Computed values

## sinoite (disilicon dinitride oxide), complex formed by an aluminum-on-silicon substitution and a fluorine-on-oxygen substitution, charge 0, atom: F with 1 Si at 1.70 Å and 1 Al at 1.83 Å, part of the defect
r2SCAN results
ground-state partial charge on fluorine from Bader analysis: -0.91 e